DFT results

| compound | space group | system | method | result |
|---|---|---|---|---|
| ordered LaAgSi$_{0.5}$Sn$_{0.5}$ | P3m1 | - | DFT (r2SCAN) | N(E) within ~0.2 eV of E$_F$ 0.200 states/eV per atom |
| CaZnGe | P63/mmc | on the lattice of CaZnSi | LDA (VWN) | N(E) within ~0.2 eV of E$_F$ 0.251 states/eV per atom |
| Nb$_2$Ta$_2$CN | P3m1 | (11$\bar{2}$0) biaxial strain, ε = +2% | r2SCAN+SOC | N(E) within ~0.2 eV of E$_F$ 0.396 states/eV per atom; strain energy 16.91 meV per atom; ⟨σ$_∥$⟩ (tension positive) 9.517 GPa |
| Y3AgZn3Si2 | P-62m | - | DFT (r2SCAN) | N(E) within ~0.2 eV of E$_F$ 0.240 states/eV per atom |